Computed values

LuIrSi [Pnma]
functional: r2SCAN meta-GGA
reflectance (450 nm): 44 %
reflectance (550 nm): 41 %
reflectance (633 nm): 42 %
reflectance (650 nm): 43 %

AcAlOsO6 [P312], 189Os Mössbauer spectrum
functional: r2SCAN meta-GGA
isomer shift against a source of ¹⁸⁹Ir (Os): -1.02 mm/s

CeAl4 [I4/mmm]
functional: r2SCAN meta-GGA
permittivity at 633 nm (ε1): 1.8
permittivity at 633 nm (ε2): 25

Li3MnAmN3 [R-3]
functional: r2SCAN meta-GGA
magnetic moment: 0.00 μB/atom

Na2C2O4 [P21/c]
functional: r2SCAN meta-GGA
hole mass (at 17° from [101]): 4.2 m_e
hole mass (along b): 4.4 m_e

UP2O7 [P1]
functional: r²SCAN+U
distance to the next valence band of its spin: 0.07 eV
distance to the valence top of the other spin: 0.09 eV

Bi3AsSe2 [C2/c]
functional: r²SCAN+rVV10
states at the Fermi level per eV per atom of its element (Bi 6s): 0.011
states at the Fermi level per eV per atom of its element (Bi 6p): 0.75
states at the Fermi level per eV per atom of its element (As 4s): 0.096
states at the Fermi level per eV per atom of its element (As 4p): 0.13
states at the Fermi level per eV per atom of its element (Se 4p): 0.14

MgMnGa4Se8 [P-4]
functional: HSE06 hybrid DFT
computed band gap: 2.84 eV